DFT results

| Compound | Space group | System | Theory | Remark | Result |
|---|---|---|---|---|---|
| AlN (aluminum nitride) | P63mc, #186 | periodically ordered alloy containing 1 Mg_Al per 8 Al lattice sites, wurtzite structure, neutral Al7MgN8 cell of symmetry P3m1, in shear on (10-10) along [-12-10], other stresses relaxed | r2SCAN | not checked against measurements; earlier instabilities weren't tested | ideal shear strength (first peak of the true stress) 14.9 GPa; engineering shear strain at the peak stress 21 %; change in the ideal shear strength from the pure host's -25.3 % |
| W (tungsten) | Im-3m, #229 | in shear on (001) along [100], other stresses relaxed | r2SCAN | this method missed its lab check | ideal shear strength (first peak of the true stress) 30.3 GPa; ratio of the ideal strength to the shear modulus 0.192 |
| Si (silicon) | Fd-3m, #227 | periodically ordered alloy containing 1 Sn_Si per 8 Si lattice sites, neutral Si7Sn cell of symmetry P-43m, in shear on (111) along [11-2], other stresses relaxed | HSE06 on r²SCAN geometries | not checked against measurements; a rough estimate, from a coarse k-mesh; earlier instabilities weren't tested | ideal shear strength (estimated at r2SCAN's peak strain) 7.64 GPa |
| Rh (rhodium) | Fm-3m, #225 | under a constant hydrostatic pressure of 4 GPa, in shear on (111) along [11-2], other stresses relaxed, stress and strain counted from the hydrostatic state | RPBE | not checked against measurements | ideal shear strength (first peak of the true stress) 11.9 GPa; engineering shear strain at the peak stress 15.3 % |